DFT results

ordered Sn0.5Ge0.5Te (#160), Ge-site Ga by r2SCAN+rVV10 with HSE06 band edges -> unpaired electron number in the q = +1 state 0.00, unpaired electron number in the q = 0 state 1, unpaired electron number in the q = -1 state 0.00
Y3ScO6 (Cmc21), Mg on Y's site, site 8b at 0.2 0.39 0.05 by r2SCAN with HSE06 band edges -> unpaired electron number in the q = +1 state 0.00, unpaired electron number in the q = 0 state 1, unpaired electron number in the q = -1 state 0.00